{"compound": "monoclinic zirconia", "space_group": "P2₁/c", "system": "Ru on the Zr site, charge -3, spin 1/2, about C1 symmetry, nucleus: Ru with 4 O at 1.98 to 2.13 Å and 2 Zr at 2.68 to 2.79 Å, part of the defect and with the most spin", "method": "DD-PBE0 on HSE06 geometries", "remark": "transition-metal guests' couplings missed their lab check; this charge is never the stable one; the orbital term is left out, and may be large", "¹⁰¹Ru isotropic hyperfine constant [MHz]": 42.5, "axial HFC constant b for Ru-101 (A_parallel = a + 2b) [MHz]": 33.1}